We ran r2SCAN with spin–orbit coupling on Ca2FeIr3Si4 (P-4m2) and found that its orbital moment μ_L of Fe for b-axis magnetisation is 0.081 μB.
We ran r2SCAN with spin–orbit coupling on La3MnAl3Si2 (P-62m) and found that its μ_orb of La (spins ∥ c) is -0.005 μB, its μ_orb of Mn (spins ∥ c) is -0.009 μB and its local orbital moment on Mn for spin quantisation along the a axis is 0.004 μB.
When Na14Mn2O9 (P-3) is calculated with r2SCAN with spin–orbit coupling, the μ_orb of Mn (spins ∥ c) is 0.002 μB and the local orbital moment on Mn for spin quantisation along the a axis is 0.002 μB.
We ran r2SCAN with spin–orbit coupling on Co3FeS8 (R-3) and found that its μ_orb of Co (spins ∥ c) is 0.028 μB, its local orbital moment on Co for spin quantisation along the a axis is 0.033 μB and its local orbital moment on Fe for spin quantisation along the a axis is 0.006 μB.
We ran r2SCAN with spin–orbit coupling on NiRhIrPt (P4mm) and found that its μ_orb of Ni (spins ∥ c) is 0.031 μB, its Ni orbital magnetic moment (spin quantization axis along [110]) is 0.013 μB and its Rh orbital magnetic moment (spin quantization axis along [110]) is 0.020 μB.
We ran r2SCAN with spin–orbit coupling on CoRh9Pt2 (P4/mmm) and found that its Co orbital magnetic moment (spin quantization axis along [110]) is 0.072 μB and its Pt orbital magnetic moment (spin quantization axis along [110]) is -0.012 μB.
When Cu2MgCr4S8 (R-3m) is calculated with r2SCAN with spin–orbit coupling, the m_orb(Cu) for M ∥ [0.48 1 0] is 0.005 μB.
We ran r2SCAN with spin–orbit coupling on MnRh2Cu (P4/mmm) and found that its μ_orb of Mn (spins ∥ c) is 0.020 μB, its μ_orb of Rh (spins ∥ c) is 0.004 μB, its μ_orb of Cu (spins ∥ c) is 0.008 μB, its local orbital moment on Mn for spin quantisation along the a axis is 0.028 μB and its local orbital moment on Rh for spin quantisation along the a axis is 0.005 μB.
We ran r2SCAN with spin–orbit coupling on FeNi2Zn (I4/mmm) and found that its μ_orb of Fe (spins ∥ c) is 0.056 μB and its local orbital moment on Fe for spin quantisation along the a axis is 0.049 μB.
We ran r2SCAN with spin–orbit coupling on FeTi4S8 (C2/m) and found that its m_orb(Fe) for M ∥ [−0.17 0 1] is 0.074 μB and its orbital moment μ_L of Fe for b-axis magnetisation is 0.060 μB.
When Fe2Pt3Cu2 (Cmmm) is calculated with r2SCAN with spin–orbit coupling, the local orbital moment on Fe for spin quantisation along the a axis is 0.068 μB, the local orbital moment on Cu for spin quantisation along the a axis is -0.002 μB, the orbital moment μ_L of Fe for b-axis magnetisation is 0.069 μB and the orbital moment μ_L of Cu for b-axis magnetisation is -0.005 μB.
When Sc3ZrFe8 (R3m) is calculated with r2SCAN with spin–orbit coupling, the μ_orb of Zr (spins ∥ c) is -0.020 μB and the local orbital moment on Zr for spin quantisation along the a axis is -0.020 μB.
We ran r2SCAN with spin–orbit coupling on LaMnTeO6 (C2/c) and found that its m_orb(Mn) for M ∥ [1 0 −0.42] is -0.023 μB and its m_orb(Mn) for M ∥ [1 0 0.63] is -0.003 μB.
We ran r2SCAN with spin–orbit coupling on Cr3Pt (Pm-3n) and found that its Cr orbital magnetic moment (spin quantization axis along [1 −1 −1]) is 0.004 μB and its Cr orbital magnetic moment (spin quantization axis along [110]) is 0.003 μB.
When Hf3CoGa3Ge2 (P-62m) is calculated with r2SCAN with spin–orbit coupling, the μ_orb of Hf (spins ∥ c) is -0.060 μB and the local orbital moment on Hf for spin quantisation along the a axis is -0.021 μB.
When FeNiIr2 (I-4m2) is calculated with r2SCAN with spin–orbit coupling, the μ_orb of Fe (spins ∥ c) is 0.095 μB, the μ_orb of Ni (spins ∥ c) is 0.016 μB, the local orbital moment on Fe for spin quantisation along the a axis is 0.096 μB and the local orbital moment on Ni for spin quantisation along the a axis is 0.018 μB.
We ran r2SCAN with spin–orbit coupling on FeNi12As3 (P4/mmm) and found that its μ_orb of Fe (spins ∥ c) is 0.051 μB and its local orbital moment on Fe for spin quantisation along the a axis is 0.049 μB.
When Sc2Hf3Fe2 (C2/m) is calculated with r2SCAN with spin–orbit coupling, the Sc orbital magnetic moment (spin quantization axis along [102]) is -0.003 μB, the Fe orbital magnetic moment (spin quantization axis along [102]) is 0.017 μB and the orbital moment μ_L of Fe for b-axis magnetisation is 0.018 μB.
We ran r2SCAN with spin–orbit coupling on LaCo2As2 (I4/mmm) and found that its μ_orb of La (spins ∥ c) is -0.007 μB and its local orbital moment on La for spin quantisation along the a axis is -0.012 μB.
We ran r2SCAN with spin–orbit coupling on YMg2Co9 (R-3m) and found that its m_orb(Y) for M ∥ [−0.04 0.04 1] is -0.032 μB and its Y orbital magnetic moment (spin quantization axis along [110]) is -0.018 μB.
When ScMnRu2C (P4/mmm) is calculated with r2SCAN with spin–orbit coupling, the μ_orb of Mn (spins ∥ c) is 0.022 μB and the local orbital moment on Mn for spin quantisation along the a axis is 0.036 μB.
When NiRu4Ir5 (P4/mmm) is calculated with r2SCAN with spin–orbit coupling, the local orbital moment on Ni for spin quantisation along the a axis is 0.029 μB.
When HfFe2P2 (P-3m1) is calculated with r2SCAN with spin–orbit coupling, the m_orb(Fe) for M ∥ [0.50 1 −0.16] is 0.068 μB and the local orbital moment on Fe for spin quantisation along the a axis is 0.064 μB.
We ran r2SCAN with spin–orbit coupling on ZrMnC (P-62m) and found that its μ_orb of Zr (spins ∥ c) is -0.009 μB, its μ_orb of Mn (spins ∥ c) is 0.004 μB, its local orbital moment on Zr for spin quantisation along the a axis is -0.008 μB and its local orbital moment on Mn for spin quantisation along the a axis is 0.002 μB.